DFT results

DFT (r2SCAN) predicts that CuGa3As2Te2 (No. 5) has a G of 35 GPa and a Young's modulus (Y) of 88 GPa. DFT (r2SCAN) gives Ti3H4 (Fd-3m) a G of 66 GPa and a Young's modulus (Y) of 171 GPa. DFT (r2SCAN) predicts that BaInO3 (Pm-3m) has a proportion of the positive part of the thermal expansion coefficient α at 300 K cancelled by phonons with Grüneisen parameter γ < 0, from the r2SCAN functional of 0.00 % and a direction-averaged CLTE at 300 K (full QHA with r2SCAN) of 19.6 ppm/°C. DFT (r2SCAN) predicts that Ti4GaN2 (Cmcm) has a magnetic moment of 0.0 Bohr magnetons per atom. DFT (r2SCAN) predicts that Pt3Cd2In2 (No. 166) has a B0 of 124 GPa. r2SCAN+U gives CaMn2SnO6 (P21) (temperature: 300) (remark: without scattering by spins) a maximum directional κL at 300 K from the r2SCAN+U phonon Boltzmann transport equation of 4.24 W/m-K, an average κL at 300 K without isotope scattering (r2SCAN+U, phonon BTE) of 4.10 W/m-K, a lattice thermal conductivity along the a axis at 300 K from the Boltzmann transport equation with r2SCAN+U of 4.15 W/m-K, a b-axis lattice thermal conductivity κl at T = 300 K from Boltzmann transport theory at the r²SCAN+U level of 4.10 W/m-K and a lattice thermal conductivity along the c axis at 300 K (BTE, r2SCAN+U) of 4.03 W/m-K. HSE06, on the structure from r2SCAN predicts that Ti3Sn7O20 (No. 65) has an ε∞ (HSE06) of 4.43. r2SCAN, of the electrons alone, at long wavelengths predicts that zinc silicate phase IV has a linear birefringence of 0.027 and a RI of 1.787. Experimentally, Zn2SiO4 (rhombohedral, R-3) has a size of the birefringence of 0.02. Experimentally, Zn2SiO4 (willemite, R-3) has a refractive index of 1.691 (at 589 nm). DFT (r2SCAN) gives maricite-type AgMgVO4 an atomic volume of 12 Å³/atom. DFT (r2SCAN) gives Pd8InBi2 (No. 71) a calculated bandgap energy of 0.0 eV. DFT (r2SCAN) gives GeSb3Se6 (R3) an energy width of the hyperbolic regime of 0.00 eV, a CIE 1976 a,b chroma of 2, a CIELAB L* of 72, an a* (redness/greenness) of -1, a CIE b* of -2 and a smallest eigenvalue of the plasma frequency tensor of 1.14 eV. r2SCAN, with independent particles gives Sc4O (No. 35) (gap: HSE06, wavelength: 193, period: 100, width: 30, height: 150) a real part of the film's complex refractive index at 193 nm of 1.56 and a film extinction coefficient at 193 nm of 1.42. DD-RSH-CAM with spin-orbit coupling predicts that CaPo (Fm-3m) has a calculated bandgap energy of 1.6 eV. DFT (r2SCAN) predicts that DyCuSn (No. 186) (wavelength: 231, thickness: 10) has a CIE b* of 8, a CIE 1976 a,b chroma of 8, a flat-surface solar absorptance of 50 %, a luminous transmittance in daylight (10 nm film) of 17 %, an energy width of the hyperbolic regime of 0.08 eV and a polarised reflectance contrast ΔR at 231 nm of 4 points. r2SCAN+rVV10 gives claudetite II (arsenic trioxide) a formation energy per atom of -1.3 eV per atom. When it is measured, the formation enthalpy is -654.8 kJ/mol (claudetite (monoclinic)). HSE06+D3 predicts that Tl3SbBr6 (No. 14) has an atomic volume of 35 Å³/atom.